formula  symmetry  case  functional  result  experiment
Mo$_5$N$_{29}$Ti$_{25}$  P4/m  -  r2SCAN  bulk modulus 300 GPa  -
O$_5$Ti$_4$  I4/m  (001) surface plane  r2SCAN  work function 2.0 eV  -
SiB31P32  R3m  interstitial H  r²SCAN+rVV10  E$_b$ of one added H atom -0.87 eV; ΔV on adding one H atom 3.9 Å³; net cell magnetic moment change ΔM for one added H atom 0.00 μ_B  -
I$_4$Nb$_2$Se$_3$Te  P$\bar{1}$  -  r²SCAN+rVV10  atomic volume 31 A^3/atom  -
Ag$_2$As$_2$O$_7$  Fd$\bar{3}$m  -  r2SCAN  E$_{form}$ -0.8 eV/atom  -
Ni5ZnGe3  P63/mcm  (10-10) surface, no spin  r2SCAN  work function 4.8 eV  -
Cr2IrNb3O12  I41md  -  r²SCAN+U  bulk modulus 233 GPa  -
rock-salt MgSe  Fm-3m  -  r2SCAN  density 4.17 g/cm^3; formation energy with respect to competing phases 10 meV per atom  density 4.2 g/cm³ (rock salt)
Heusler Au$_2$HfIn  -  (111) surface plane  r2SCAN  specific surface energy 0.9 J/m2  -
Al$_8$HfNi$_6$Pt$_4$Zn  I4/mmm  (1110) surface plane  r2SCAN  adsorption energy of the undissociated CH$_4$ molecule with the r²SCAN meta-GGA -0.30 eV  -
HgCd3S4  P-43m  -  HSE06  calculated E$_g$^dir 1.66 eV; calculated E$_g$ (with SOC) 1.65 eV  -
CeCu3Mn4O12  Im-3, No. 204  -  r2SCAN  atomic volume 10 A^3/atom  -
NiPtGe  P4/nmm  -  r2SCAN  bulk modulus 204 GPa  -
IrPt$_2$RbSe$_6$  P$\bar{3}$1m  -  HSE06  calculated band gap 1.9 eV  -
ScSi$_2$Y$_2$  P4/mbm  -  r2SCAN  E$_{form}$ -0.8 eV/atom  -
BaCu3Ni4(P2O7)4  P2  -  r²SCAN+U  calculated band gap 1.8 eV  -